Computed values

Formula & Symmetry & System & Theory & Remark & Result \\
\hline
bixbyite In2O3 & Ia-3 & F on O's site, in its lowest form at each charge & HSE06 & not checked against measurements & relaxation volume of the defect with charge +1, electron chemical potential at the VBM 2.1 Å3; Ω$_{rel}$ for q = +1 with E$_{F}$ at the conduction-band minimum 8.1 Å3; lower bound over defect orientations of the formation energy change per unit tensile biaxial strain in the (001) plane, charge +1, Fermi level at VBM -29 meV/%; maximum dE_f/dε over defect orientations for biaxial tensile strain in the (001) plane, q = +1, E$_{F}$ at the VBM -17 meV/%; rate of change of the formation energy with uniaxial-stress tensile strain along [110], q = +1, Fermi energy at the valence band edge, lowest value over orientations -20 meV/%; maximum strain derivative of the defect formation energy over orientations, uniaxial tension along [110], charge state +1, Fermi level at the VBM 3 meV/% \\
freestanding (111)-oriented film of cubic HfO$_{2}$ (P-43m, 5 cation layers thick) & - & at -6% biaxial strain, bare, held to its symmetry & LDA on r2SCAN+rVV10 geometries & not checked against measurements; includes the effect of the field from its faces' net charge; keeps its phase only while its symmetry is held & slab excess energy over the equally strained bulk, divided by the combined area of both faces 0.873 J m-2; E$_{rel}$ (ref. bulk m-phase, P21/c, at zero strain) 486.8 meV per cation \\